The point defect Rh_Ca in fluorite CaF2 was studied in r2SCAN, where its Bader charge of the Rh atom in charge state -3 equals -0.53 e and its Bader charge of the Rh atom in charge state -5 equals -1.70 e.